## La2MnZnN (space group P4/mmm), neutral N vacancy, 30-atom cell
PBEsol results
DOS within ~0.4 eV of EF: 0.757 states/eV per atom
total magnetic moment per cell: 0.001 Bohr magnetons
maximum spin magnetic moment on a single atom: 2.776 Bohr magnetons

## tetragonal Ti₄O₅ (space group No. 87)
LDA results
DOS within ~0.4 eV of EF: 0.492 states/eV per atom

## monoclinic Al₂Cu₃Au (space group No. 15), Hg_Au defect, 1 in 8
r2SCAN results
DOS within ~0.4 eV of EF: 0.217 states/eV per atom

## tetragonal Mo₅Ta₃ (space group No. 123), W_Mo defect (next to 2 Mo and 6 Ta), 1 in 20
BEEF-vdW results
DOS within ~0.4 eV of EF: 0.589 states/eV per atom

## Sc2NO (space group R-3m), W substituting for Sc, 1 in 26
r2SCAN-L results
DOS within ~0.4 eV of EF: 0.269 states/eV per atom

## trigonal Re₂CoO₈ (space group No. 164)
rev-vdW-DF2 results
DOS within ~0.4 eV of EF: 0.318 states/eV per atom
spin polarisation in the vicinity of the Fermi level: -99.17 %
maximum spin magnetic moment on a single atom: 2.558 Bohr magnetons

## cubic AgHf₂S₄ (space group No. 227), Au_Ag defect, 12.5% Au
PBEsol results
DOS within ~0.4 eV of EF: 0.350 states/eV per atom

## SnPd15Te16 (space group P-3m1)
HSE06 results
DOS within ~0.4 eV of EF: 0.441 states/eV per atom